Computed values

Crystal & Symmetry & System & Theory & Result \\
\hline
MoPt2-type WPt$_2$ & - & (010) facet, 9.9 Å film & GGA-PBEsol & surface energy 3.3 J/m2 \\
MgZn7S4Se4 & P3m1 & I substituting for Se (site 3 of 4), 8.33% I & r²SCAN & computed widest gap near the Fermi level 1.975 eV; computed gap between filled and empty levels 0.000 eV \\